Simulation summary

| Formula | Method | Co-C separation at the saddle point for the dissociating bond [Å] | Imaginary frequency of the transition state (magnitude, rigid slab) [cm⁻¹] | net charge on the adsorbate at the saddle point (Bader partitioning) [e] | Zero-point vibrational energy correction to the forward reaction barrier [eV] |
|---|---|---|---|---|---|
| breakdown of Co(CH₂CHCH₂)(CO)₃ already adsorbed on Co/Si-terminated CoSi(100) into Co(CH₂CHCH₂)(CO)₂* and CO* | rev-vdW-DF2 | 3.15 | 44 | -0.55 | -0.02 |